Computed values

Ge4SeS3 (P-1), N on S's site, an ordered alloy, on the 2i site with 3 Ge neighbours at a mean 2.44 Å by r2SCAN+rVV10 with HSE06 band edges + a polaron self-interaction correction (remark: may be too deep; this method missed its lab check) → acceptor level (−/0) above Ev 0.22 eV, acceptor level (−/0) below Ec 1.40 eV
4H-SiC (P6_3mc, hexagonal), Ti(Si)-Be(Si) associate, lowest formation energy configuration for each q by DFT (r2SCAN) (remark: not checked against measurements) → double acceptor level (2−/−) above Ev 0.80 eV, pressure dependence of the (-1/-2) level above EV, d(ET − EV)/dP -1 meV/GPa, pressure dependence of the (-1/-2) level depth below EC, d(EC − ET)/dP 4 meV/GPa
monoclinic HfO2 (P21/c), Sr on Hf's site next to interstitial Cu, in its lowest form at each charge by DD-r2SCAN (remark: not checked against measurements) → acceptor level (−/0) above Ev 3.50 eV, pressure dependence of the (0/-1) level above EV, d(ET − EV)/dP -23 meV/GPa, pressure dependence of the (0/-1) level depth below EC, d(EC − ET)/dP 31 meV/GPa
cubic BAs, Fe(B), lowest formation energy configuration for each q by DD-r2SCAN (remark: the spin is unsure; not checked against measurements) → acceptor level (−/0) above Ev 0.66 eV, pressure dependence of the (0/-1) level above EV, d(ET − EV)/dP -4 meV/GPa, pressure dependence of the (0/-1) level depth below EC, d(EC − ET)/dP -2 meV/GPa
Sb on Se's site in free-standing monolayer 1T-SnSe2 by r2SCAN+rVV10+SOC (remark: the same atoms are lower as another defect; such values missed their lab check) → double donor level (+/2+) above Ev -0.57 eV, double donor level (+/2+) below Ec 1.65 eV, ε(+2/+1) vs. vacuum -6.86 eV
galena (PbS) (Fm-3m, cubic), Sb(Pb) by r2SCAN+rVV10 with HSE06 band edges + a hydrogenic model with r2SCAN's band mass (remark: spin-orbit coupling matters here, and is left out; this method missed its lab check) → donor level (0/+) above Ev 0.80 eV, donor level (0/+) below Ec 0.00 eV
an extra Ga atom in amorphous LaAlO3, mean over cells' lowest sites by DD-PBE0 on r2SCAN geometries (remark: not checked against measurements; a learned potential made the glass; charge or spin leaves the guest in some cells) → donor level (0/+) above Ev 5.00 eV
single interstitial Ru atom in a-La2O3, most stable site in each amorphous cell, cell-averaged by r2SCAN+rVV10 on r2SCAN geometries (remark: not checked against measurements; a learned potential made the glass) → transition level (3+/4+) above Ev 0.96 eV
bixbyite Y2O3, Hf(Y)-F(O) associate, lowest formation energy configuration for each q by DFT (r2SCAN) (remark: not checked against measurements) → acceptor level (−/0) above Ev 4.62 eV, pressure dependence of the (0/-1) level above EV, d(ET − EV)/dP 34 meV/GPa, pressure dependence of the (0/-1) level depth below EC, d(EC − ET)/dP -7 meV/GPa
hexagonal GaN, Ge(Ga)-F(N) associate, μ_tot(q = +2) = 1 μB, μ_tot(q = +1) = 0 μB by DFT (r2SCAN) (remark: one charge is never the lowest (negative U); the pair isn't bound at some charges; this method missed its lab check) → double donor level (+/2+) above Ev 0.88 eV, double donor level (+/2+) below Ec 1.49 eV
an adatom of F on free-standing monolayer 2H-WTe2 by r2SCAN+rVV10 (remark: one charge is never the lowest in HSE06 (negative U); such values missed their lab check) → donor level (0/+) above Ev 0.25 eV, donor level (0/+) below Ec 0.93 eV, ε(+1/0) vs. vacuum -4.63 eV, acceptor level (−/0) above Ev 0.36 eV, acceptor level (−/0) below Ec 0.82 eV, ε(0/-1) vs. vacuum -4.52 eV
InAl3As4 (P-43m), B on As's site, an ordered alloy by r2SCAN with HSE06 band edges (remark: not converged with the cell's size) → double acceptor level (2−/−) above Ev 0.80 eV, double acceptor level (2−/−) below Ec 1.35 eV
O interstitial in amorphous Ga-Zn-O (Ga:Zn = 1:1), site stable as a peroxide at charge 0, O coordinated by Ga (1.92 Å) and Ga (1.93 Å), its partner O by Zn (2.04 Å) and Zn (2.13 Å) by DFT (r2SCAN) (remark: a learned potential made the glass; not checked against measurements, and a related check on crystals missed; one site in one model; may include the glass's own relaxation; includes a lasting rearrangement of the glass) → transition level (2−/0) above Ev 0.30 eV
monoclinic ZrO2, Ge(Zr)-Ge(Zr) associate, lowest formation energy configuration for each q by DFT (r2SCAN) (remark: not checked against measurements) → transition level (2−/0) above Ev 3.00 eV, pressure dependence of the (0/-2) level above EV, d(ET − EV)/dP 32 meV/GPa, pressure dependence of the (0/-2) level depth below EC, d(EC − ET)/dP -31 meV/GPa
rutile SnO2 (P42/mnm), Ni on Sn's site, net spin 3 μB at charge -1 and 2 μB at charge -2 by HISS (remark: the spin is unsure; this method missed its lab check) → double acceptor level (2−/−) above Ev 2.22 eV, double acceptor level (2−/−) below Ec 1.83 eV
MgAl2O4 spinel (Fd-3m), Si on O's site by hybrid DFT (HSE06) (remark: the host's gap may be too narrow) → donor level (0/+) above Ev 4.47 eV, donor level (0/+) below Ec 2.72 eV, acceptor level (−/0) above Ev 5.36 eV, acceptor level (−/0) below Ec 1.82 eV, double acceptor level (2−/−) above Ev 5.83 eV, double acceptor level (2−/−) below Ec 1.35 eV